Computed values

La2Ir2RuNi (space group C2/m, No. 12) | r²SCAN (remark: doubtful: the average over energy may be far from the value at the Fermi level itself, and can even change the other way) | DOS within ~0.4 eV of EF: 0.787 states/eV per atom
La2Pd5Ge2 (space group P4/mmm, No. 123), neutral V(La) (12-fold site), supercell size: 36 atoms | rev-vdW-DF2 | DOS within ~0.4 eV of EF: 0.539 states/eV per atom
Ni7Al (space group Fm-3m, No. 225), Cd(Al), 1/4 substitution | r²SCAN | DOS within ~0.4 eV of EF: 0.995 states/eV per atom | spin polarisation near the Fermi level: -62.77 % | net spin magnetisation per cell: 15.66 Bohr magnetons | largest single-site spin moment (m_max): 0.805 Bohr magnetons
SrPd3Si (space group P4/nmm, No. 129), neutral V(Sr), supercell size: 40 atoms | r²SCAN | DOS within ~0.4 eV of EF: 0.399 states/eV per atom
Sr3Pd3Si (space group P-1, No. 2), neutral V(Si), supercell size: 28 atoms | r2SCAN+D3(BJ)-ATM (remark: doubtful: the average over energy may be far from the value at the Fermi level itself, and can even change the other way) | DOS within ~0.4 eV of EF: 0.439 states/eV per atom
Ti3Pd5 (space group P4/mmm, No. 123) | r2SCAN+D3(BJ)-ATM | DOS within ~0.4 eV of EF: 0.694 states/eV per atom
LaRh2PtB (space group P4/mmm, No. 123), neutral V(B), supercell size: 30 atoms | GGA-PBEsol | DOS within ~0.4 eV of EF: 0.525 states/eV per atom
K2ZrTaO6 (space group Fm-3m, No. 225) | HSE | DOS within ~0.4 eV of EF: 0.394 states/eV per atom
La2AgZn4Ge3 (space group P-4m2, No. 115), neutral Zn(La), supercell size: 30 atoms | optB88-vdW | DOS within ~0.4 eV of EF: 0.299 states/eV per atom
Pd3AuBi6Sb2 (space group R-3, No. 148) | HSE | DOS within ~0.4 eV of EF: 0.369 states/eV per atom
Ga2Al2N3P (space group R3m), Ge substituting for Al (3-fold site), 1 in 8 | r2SCAN+SOC | DOS within ~0.4 eV of EF: 0.121 states/eV per atom
Y2CoNiB2N2 (space group P-4m2), neutral Co-on-Ni antisite, 32-atom cell | DFT-LDA | DOS within ~0.4 eV of EF: 0.288 states/eV per atom
Ti5AuIn4 (space group P4/mmm, No. 123), neutral H(i), supercell size: 40 atoms | optB88-vdW | DOS within ~0.4 eV of EF: 0.886 states/eV per atom
Sc4ZrCu5 (space group P4/mmm, No. 123), neutral Zr(Sc) (site 1 of 2), supercell size: 40 atoms | r²SCAN | DOS within ~0.4 eV of EF: 0.782 states/eV per atom
MnWN2 (space group P6_3/mmc, No. 194), neutral V(N), supercell size: 32 atoms | GGA-PBEsol | DOS within ~0.4 eV of EF: 0.531 states/eV per atom | spin polarisation near the Fermi level: -5.56 % | largest single-site spin moment (m_max): 2.430 Bohr magnetons
FeGa (space group R-3m), Pb substituting for Ga (site 1 of 3), 1 in 13 | r²SCAN | DOS within ~0.4 eV of EF: 0.480 states/eV per atom | spin polarisation near the Fermi level: -61.35 % | net spin magnetisation per cell: 29.84 Bohr magnetons | largest single-site spin moment (m_max): 2.643 Bohr magnetons
La4Pt3Au (space group Pmm2) | HSEsol | DOS within ~0.4 eV of EF: 0.652 states/eV per atom
Y4GaN3 (space group P6_3/mmc, No. 194), neutral Ga(Y) (6-fold site), supercell size: 48 atoms | GGA-PBEsol | DOS within ~0.4 eV of EF: 0.328 states/eV per atom
Ag4Al3 (space group R3, No. 146) | r2SCAN+SOC | DOS within ~0.4 eV of EF: 0.287 states/eV per atom
Zr2Si (space group I4/mcm, No. 140), Nb(Zr), 1/16 substitution | GGA-PBEsol | DOS within ~0.4 eV of EF: 0.565 states/eV per atom
Sc4As2SeS (space group P2/m), neutral Sc vacancy (next to 3 As, 2 S and 1 Se), 32-atom cell | HSE | DOS within ~0.4 eV of EF: 0.251 states/eV per atom
Ta2NiSi2 (space group C2/m, No. 12) | r²SCAN | DOS within ~0.4 eV of EF: 0.262 states/eV per atom | arithmetic mean of the Voigt and Reuss shear moduli: 143.3 GPa | VRH-averaged elastic modulus E: 357.0 GPa | Poisson's ratio (Hill): 0.245 | polycrystalline longitudinal sound velocity: 6.112 km s⁻¹ | transverse wave speed cT in a polycrystalline solid: 3.551 km s⁻¹
PtPd4Cu3 (space group Pmma, No. 51) | GGA-PBEsol | DOS within ~0.4 eV of EF: 0.937 states/eV per atom
anti-ThCr2Si2-type La2BiO2, lanthanum-site vanadium, 1/10 substitution | HSE | DOS within ~0.4 eV of EF: 0.143 states/eV per atom | spin polarisation near the Fermi level: 0.38 % | net spin magnetisation per cell: 2.021 Bohr magnetons | largest single-site spin moment (m_max): 1.607 Bohr magnetons